Calculated properties

At the hybrid DFT (HSE06) level, the (11-20) surface of TiNb3C2P2 [P3m1] (4.9 Å film) shows a WF of 4.24 eV.

At the DFT-PBEsol level, a (110)-oriented surface of Y3Ag2Al [P4/mmm, #123] (thickness t = 5.0 Å) shows a WF of 3.32 eV.

At the DFT (LDA) level, a (11-20)-oriented film of Mg2YAs2 (thickness t ≈ 11 Å (ordered-cell indices)) shows a WF of 3.57 eV.

At the hybrid DFT (HSE06) level, the (010) surface of NbNiGe [Pnma] (3.7 Å film) shows a WF of 4.42 eV.

At the PBEsol+SOC level, a (0001)-oriented surface of EuCd2Sb2 [P-3m1, #164] (thickness t = 22.3 Å) shows a WF of 3.74 eV.

At the BEEF-vdW level, a (001)-oriented film of MoCoNi2 (~8 Å thick ({0001} of the parent hexagonal lattice), outermost Co replaced by Ag) shows a WF of 4.93 eV.

According to DFT (LDA), a (100)-oriented surface of PdCuAsO [P4/nmm, #129] (thickness t = 7.8 Å) has a WF of 5.30 eV.

According to DFT-PBEsol, a (10-10)-oriented surface of Sc3Pt2Ag3 [P-62m, #189] (thickness t = 18.8 Å) has a WF of 3.74 eV.

At the hybrid DFT (HSE06) level, a (0001)-oriented surface of CoAl3 [P6_3/mmc, #194] (thickness t = 11.2 Å) shows a WF of 3.57 eV.

At the DFT (r2SCAN) level, the (11-20) surface of Sc2AsSe [R-3m] (9.5 Å film) shows a WF of 3.32 eV.

According to DFT (LDA), a (100)-oriented film of Ni5Ge (about 11 Å thick, with platinum in place of the outermost nickel) (remark: doubtful) has a WF of 5.42 eV.

According to DFT (LDA), a (001)-oriented film of Ca4Sn2N (thickness t ≈ 7 Å (ordered-cell indices)) has a WF of 3.45 eV.